When Ga on Si's site next to interstitial C in diamond cubic Si [Fd-3m] (charge 0, spin 1/2, about C2v symmetry, nucleus: Si with 4 Si at 2.35 to 2.36 Å, 8.95 Å from the atom with the most spin, mean of 4 alike) is calculated with DD-PBE0 on HSE06 geometries, the net spin on the atom (in its Voronoi cell) is 0.003 electrons.